DFT results

compound; system; functional; remark; result
InGaZnO4 in the amorphous phase; Zn atom (bonded to 4 O at 1.85 to 2.40 Å), defect-free, quenched sample 2; r²SCAN with semicore states; "such values missed their lab check; a learned potential made the glass"; ⁶⁷Zn quadrupolar coupling constant C_Q 44.7 MHz
RuCp2 adsorbed on amorphous HfO2 with 6.7 OH per nm²; coverage 0.84 per nm², intact; ωB97M-V//r²SCAN+rVV10; "not checked against measurements; one small patch, and a learned potential made the glass"; adsorption energy, defined as E(adsorbate/surface) − E(surface) − E(free adsorbate) -1.14 eV
amorphous SiO2 surface with 1.4 free OH/nm²; etch step (*O)3SiF + HF(g) + HF(g) → (*O)2SiF2 + *OH + HF(g) (HF breaking the Si-O back bond, with a second HF as the proton's relay), at the Si that starts bonded to F at 1.58, O at 1.63, O at 1.63 and O at 1.65 Å, whose 1.65 Å bond breaks, 1.45 nm² cell; RPBE//r²SCAN+rVV10; "r2SCAN+rVV10 missed its lab check on barriers; a lower path may exist; one patch of a glass that a learned potential made; one site of one small amorphous model; other bonds change too; the surface is metastable, as it has a lower form"; "TS energy relative to isolated reactants 1.01 eV; reverse barrier height measured from the adsorbed product state 2.75 eV"
diamond cubic elemental silicon; complex of substitutional C and substitutional Sn, charge 0, C3v symmetry, local vibrational mode: the highest of 2, 2-fold degenerate; PBEsol at r²SCAN's lattice; -; harmonic wavenumber for a supercell of 64 lattice sites with single-k-point sampling 636 cm-1
H-transfer step from adsorbed RuHCl(CO)3 to the Ru(0001) surface, RuHCl(CO)3* → RuCl(CO)3* + H*; -; harmonic transition-state theory on rev-vdW-DF2; "this method missed its lab check on barriers; a ligand is bound by another atom than usual"; "log10(kf/s⁻¹) at 200 °C 11.2; log10(kf/s⁻¹) at 300 °C 11.7; log10(kf/s⁻¹) at 400 °C 12.1"
the reaction Al(N(CH3)2)2(CH3)* → Al(N(CH3)2)(CH3)* + N(CH3)2* on Al-terminated γ-TiAl(110); -; RPBE//rev-vdW-DF2; -; "activation energy (Ea) relative to the adsorbed reactant state 0.77 eV; energy of the activated complex relative to the reactant in the gas phase -0.45 eV"